Computed values

Within LDA, the Au_Ge defect in orthorhombic GeClBr [Pmn2_1, No. 31] (1 of 8 replaced) (remark: doubtful) is found to have a net magnetic moment of the simulation cell (spin only) of 0.000 μB and a highest spin moment of any atom of 0.000 μB. Within HSE06, the neutral B_i defect in cubic Mn3AuN (manganese gold nitride) [Pm-3m, No. 221] (35 atoms per supercell) (remark: not the ground state) is found to have a net magnetic moment of the simulation cell (spin only) of 77.92 μB and a highest spin moment of any atom of 3.706 μB. Vanadium incorporated on the Ti sublattice in trigonal TiMoSTe3 [P3m1, No. 156] (1 of 4 replaced) was studied in r²SCAN (remark: doubtful: the moment doesn't fit the electron count, so bands are partly filled on this k-mesh), where its net magnetic moment of the simulation cell (spin only) equals 1.744 μB and its highest spin moment of any atom equals 1.524 μB. Within r²SCAN, the As_Se defect in a sheet of Ga4TeSeS2 (1 of 4 replaced) is found to have a net magnetic moment of the simulation cell (spin only) of 1 μB and a highest spin moment of any atom of 0.262 μB. Within r2SCAN+rVV10, Ni substituting for Nb in Ba2LaNbO6 [C2/m] (1 in 4) is found to have a net magnetic moment of the simulation cell (spin only) of 1 μB and a highest spin moment of any atom of 0.299 μB. The neutral V_In defect in monoclinic Rb2TlInO4 (rubidium thallium indium oxide) [P2/m, No. 10] (32 atoms per supercell) was studied in PBEsol, where its net magnetic moment of the simulation cell (spin only) equals 3 μB and its highest spin moment of any atom equals 0.273 μB. Within r²SCAN, the Mo_Y defect in M-YTaO4 (1 of 8 replaced) is found to have a net magnetic moment of the simulation cell (spin only) of 3 μB and a highest spin moment of any atom of 1.925 μB. Cr substituting for Mn (5-fold site) in Mn4N3 [I4/mmm] (1 in 20) was studied in HSE06, where its net magnetic moment of the simulation cell (spin only) equals 1.702 μB and its highest spin moment of any atom equals 3.786 μB. Sr substituting for Y in YFeC [P42/mmc] (1 in 8) was studied in TM (remark: doubtful), where its net magnetic moment of the simulation cell (spin only) equals 9.717 μB. Within PBEsol+D3(BJ), the neutral V_Cs defect (next to 3 Br and 3 Cl) in trigonal Cs3ClBr2 [P-3m1, No. 164] (24 atoms per supercell) is found to have a net magnetic moment of the simulation cell (spin only) of 0.995 μB and a highest spin moment of any atom of 0.106 μB. Within r2SCAN+D3(BJ)-ATM, the neutral V_In defect (next to 1 As and 3 P) in trigonal In3Ga3P2As4 [P3m1, No. 156] (48 atoms per supercell) (remark: doubtful: the moment doesn't fit the electron count, so bands are partly filled on this k-mesh) is found to have a net magnetic moment of the simulation cell (spin only) of 1.22 μB and a highest spin moment of any atom of 0.375 μB. The neutral V_As defect (site 7 of 8) in monoclinic InGa3Al4As8 (indium gallium aluminum arsenide) [Pm, No. 6] (64 atoms per supercell) was studied in r2SCAN+D4, where its net magnetic moment of the simulation cell (spin only) equals 1 μB and its highest spin moment of any atom equals 0.092 μB. Zn substituting for Al (site 2 of 5) in GaAl5As4Sb2 [P3m1] (1 in 20) was studied in PBEsol (remark: doubtful), where its net magnetic moment of the simulation cell (spin only) equals 0.408 μB and its highest spin moment of any atom equals 0.018 μB. The neutral V_Cd defect in cubic CdO2 (24 atoms per supercell) was studied in AM05 (remark: doubtful: the moment doesn't fit the electron count, so bands are partly filled on this k-mesh), where its net magnetic moment of the simulation cell (spin only) equals 1.474 μB and its highest spin moment of any atom equals 0.103 μB. The H_O defect (1-fold site) in triclinic Sn3PO4F3 [P1, No. 1] (1 of 12 replaced) was studied in r2SCAN+rVV10, where its net magnetic moment of the simulation cell (spin only) equals 1 μB and its highest spin moment of any atom equals 0.046 μB. The Sb_Sn defect in monoclinic Sn2GeSiO8 [C2, No. 5] (1 of 4 replaced) was studied in r²SCAN, where its net magnetic moment of the simulation cell (spin only) equals 1 μB and its highest spin moment of any atom equals 0.229 μB. Within r²SCAN, a neutral Fr vacancy in FrNa2P [Pmmn] (32-atom cell) is found to have a net magnetic moment of the simulation cell (spin only) of 1 μB and a highest spin moment of any atom of 0.141 μB. Pb substituting for In (4-fold site) in a sheet of ZnIn2S4 (1 in 8) was studied in HSE12s (remark: doubtful), where its net magnetic moment of the simulation cell (spin only) equals 0.499 μB and its highest spin moment of any atom equals 0.077 μB. The Sr_Y defect (site 2 of 4) in orthorhombic Y4Sc3InN8 (yttrium scandium indium nitride) [Imm2, No. 44] (1 of 8 replaced) was studied in B3LYP (remark: doubtful), where its net magnetic moment of the simulation cell (spin only) equals 0.250 μB and its highest spin moment of any atom equals 0.097 μB. Within PBEsol+D3(BJ), the neutral V_Sb defect (site 3 of 3) in monoclinic GaAl5As3Sb3 [Cm, No. 8] (24 atoms per supercell) (remark: doubtful) is found to have a net magnetic moment of the simulation cell (spin only) of 0.344 μB and a highest spin moment of any atom of 0.097 μB. A neutral O vacancy in IrCoPbO6 [P312] (27-atom cell) was studied in PBEsol (remark: doubtful: the cells may be in different spin or electronic states, so their differences needn't come from the stated change), where its net magnetic moment of the simulation cell (spin only) equals 0.668 μB. The Co_Fe defect (8-fold site) in hexagonal Fe5Ge3 (iron germanide) [P6_3/mcm, No. 193] (1 of 20 replaced) was studied in r²SCAN (remark: doubtful: the cells may differ in a second way, such as a distortion that only some of them made, so their differences needn't come from the stated change), where its net magnetic moment of the simulation cell (spin only) equals 43.94 μB. Bi substituting for S in a sheet of GdSI (1 in 12) was studied in r²SCAN (remark: doubtful: the run may have ended in a false, metastable or unconverged electronic or spin state), where its net magnetic moment of the simulation cell (spin only) equals 85 μB. The Al_Si defect in orthorhombic Mg2SiO4 [Fddd, No. 70] (1 of 4 replaced) was studied in EV93, where its net magnetic moment of the simulation cell (spin only) equals 0.998 μB and its highest spin moment of any atom equals 0.133 μB.